crystal & symmetry & system & method & remark & result \\
\hline
amorphous In-Ga-Zn-O (In:Ga:Zn = 4:1:1) & - & In atom (bonded to 6 O at 2.14 to 2.25 Å), undefected host, quenched structure no. 5 & LAK on r²SCAN geometries & such values missed their lab check, which had only other elements; a learned potential made the glass & indium-115 quadrupolar coupling C_Q 150 MHz \\
dissociation of adsorbed Ru(CO)$_{4}$ to adsorbed Ru(CO)$_{3}$ and CO on the Ru(0001) surface with NH preadsorbed at a coverage of 7.9 nm⁻² & - & in-plane cell area 1.02 nm² & r²SCAN+rVV10//rev-vdW-DF2 & the same calculation in rev-vdW-DF2 missed its lab check on clean surfaces' barriers; the layer rearranges into a higher form than its reference, and a lower one may exist; the clean surface's value is doubtful & E$_{TS}$(covered) − E$_{TS}$(clean), both relative to the gas phase 0.54 eV \\
gaseous Ni(CO)2(PMe3) & - & name: dicarbonyl(trimethylphosphine)nickel & binary-encounter-Bethe (BEB) theory on Hartree-Fock orbitals with an ωB97M-V threshold & not checked against measurements; its ionization threshold is unsure & total electron impact ionisation cross-section at 10 eV 0.455 Å²; total electron impact ionisation cross-section at 12 eV 0.919 Å²; total electron impact ionisation cross-section at 15 eV 1.98 Å² \\
surface reaction AlCl2* + CuI* → AlCl2I* + Cu* on an Al/Cu-terminated θ-CuAl2(101) slab & - & - & harmonic transition-state theory on r²SCAN+rVV10//rev-vdW-DF2 & the same calculation in rev-vdW-DF2 missed its lab check on barriers; the saddle is only one stage's, and another may be higher; DFT didn't follow the whole path & log10 of the site-normalized forward rate constant in s⁻¹ at unit coverages, 200 °C 8.0; log10 of the site-normalized forward rate constant in s⁻¹ at unit coverages, 300 °C 8.7; log10 of the site-normalized forward rate constant in s⁻¹ at unit coverages, 400 °C 9.1; log10 of the backward rate constant in site⁻¹ s⁻¹ at 300 °C and unit coverages 9.6 \\
scandium at a Σ19 [1$\bar{1}$0](116) symmetrical tilt grain boundary in body-centered cubic molybdenum & - & interstitial segregant, 1.63 atoms/nm² of boundary & PBEsol + Landauer transport & the same calculation in r2SCAN missed its lab check on pure metals' clean boundaries; may not be converged & increase in resistance-area product over the clean boundary 0.041 fΩ m²; specific resistance 0.861 fΩ m²; mean probability of electron backscattering at the interface 52.2 %; Landauer G/A 0.6069 ×10¹⁵ S/m² \\
pristine Pt(111) & - & ordered monolayer of the carboxylic acid C3H6O2 (R-COOH → RCOO* + ½ H2, R = ethyl), Γ = 5 molecules nm⁻², 1/cell & r²SCAN+rVV10 on rev-vdW-DF2 geometries & this kind of calculation missed its lab check; such changes were mostly too negative & work function shift relative to the uncoated surface -2.17 eV \\
cubic Fe & Im$\bar{3}$m & (110) cleavage with H occupying interstitial sites on the fracture plane, 4.55 H atoms/nm² (1 per 4 primitive surface cells), charge-neutral supercell, cleaved between atomic layers 1.97 Å apart, H on the relaxed cleavage surface & PBEsol & - & vacuum work function (of the face with H) 4.95 eV \\
reactant complex of the gas-phase oxidative addition Ru(Me-amd)2(CO) + Si2H6 → Ru(Me-amd)2(SiH3)2(CO) & - & singlet; Me-amd: N,N'-dimethylacetamidinate & PW6B95-D3(BJ)//ωB97X-D3(BJ) & not checked against measurements & ΔH_298 with respect to the isolated reactants -99.2 kJ/mol \\
ZnTe & F-43m & B on Zn's site, charge +1, no free-carrier scattering, 1e20 defects/cm³ & PBEsol (partly with r²SCAN force constants) + T-matrix and Boltzmann transport & the same calculation in r2SCAN missed its lab check on dopants that give free carriers; the defect's scattering is probably a little low & average rate of phonon scattering by defects at 0.5 THz 0.069 ns⁻¹; average rate of phonon scattering by defects at 1 THz 2.5 ns⁻¹; average rate of phonon scattering by defects at 1.5 THz 25 ns⁻¹; average rate of phonon scattering by defects at 2 THz 60 ns⁻¹ \\
gaseous Zr(vinyl)(NMe2)3 & - & name: tris(dimethylamido)(vinyl)zirconium & ωB97X-D3(BJ) & - & Hirshfeld charge on Zr 0.64 e; vinyl ligand charge (Hirshfeld) -0.26 e; q$_{Hirshfeld}$ per NMe2 ligand -0.12 e \\
F absorbed interstitially just beneath the CoSi$_{2}$(110) surface with Co/Si termination & - & F coverage 9.9 atoms/nm² (8 per cell), most weakly bound atom at its most stable subsurface site within 2.15 Å of the surface, the rest staying adsorbed & BEEF-vdW on rescaled rev-vdW-DF2 geometries & the same calculation in rev-vdW-DF2 missed its lab check on pure metals; the layer reconstructs the surface, and other reconstructions may be lower; reference state: metastable, as a structure with a displaced host atom lies lower & energy relative to adsorbed F 3.22 eV \\
amorphous In-Ga-Zn oxide (In:Ga:Zn = 1:3:6) & - & O atom (bonded to 1 In, 1 Ga and 2 Zn; 3.87 Å from the defect) at interstitial H (charge -1; as a hydroxyl; nearest metals Ga at 2.5 Å, Zn at 2.7 Å, Ga at 2.8 Å, Zn at 2.9 Å and In at 2.9 Å) & r²SCAN & not checked against measurements; a learned potential made the glass; metals trap two of the electrons, and in HSE06 such forms are almost never as stable as charge +1; includes a lasting rearrangement of the glass; without the cell's charged background, about 0.2 eV higher per unit of positive charge; with the core hole its sign may differ & O 1s XPS binding energy shift (initial-state approximation) referenced to the mean of all O sites in the defect-free film 0.15 eV; initial-state oxygen 1s core-electron binding energy minus that of the same atom without the defect 0.25 eV \\